crystal & case & method & result \\
\hline
gaseous AlH2(SiH3)⁺ & doublet, cation of: dihydrido(silyl)aluminium & ωB97X-D3(BJ) & Hirshfeld charge on the Al atom 0.73 e; Hirshfeld charge on each lone H on the central Al -0.07 e; Hirshfeld charge on the silyl ligand 0.42 e; Hirshfeld spin population on the Al atom 0.30; Hirshfeld spin population on each lone H on the central Al 0.05; Hirshfeld spin population on the silyl ligand 0.60 \\
gaseous AlCl2(SH)⁺ & doublet, cation of: dichloro(sulfanyl)aluminium & ωB97X-D3(BJ) & Hirshfeld charge on the Al atom 0.65 e; Hirshfeld charge on each Cl atom -0.07 e; Hirshfeld charge on the sulfanyl ligand 0.49 e; Hirshfeld spin population on the Al atom 0.03; Hirshfeld spin population on each Cl atom 0.02; Hirshfeld spin population on the sulfanyl ligand 0.93 \\
gaseous AlH2(NEtMe) & name: (ethylmethylamido)dihydridoaluminium & ωB97X-D3(BJ) & Hirshfeld charge on the Al atom 0.48 e; Hirshfeld charge on each lone H on the central Al -0.16 e; Hirshfeld charge on the ethylmethylamido ligand -0.16 e \\
gaseous AlF2Br & name: bromodifluoroaluminium & ωB97X-D3(BJ) & Hirshfeld charge on the Al atom 0.71 e; Hirshfeld charge on each F atom -0.29 e; Hirshfeld charge on the Br atom -0.14 e \\